Compound; Case; Method; Remark; Zero-point correction to E_TS, with the free gas and the empty glass as reference [eV]
amorphous Zr2Al2O7; reaction Al-O + H2 → Al-H + H-O of one molecule with one Al-O bond, at one 2.08 Å bond picked as typical, with the attacked Al bonded to 5 O, and the leaving O to 2 Al and 2 Zr at angles of 91°, 94° and 109° to the bond; r2SCAN+rVV10; "a learned potential made the glass; other bonds change too; a higher saddle may lie on the way"; 0.19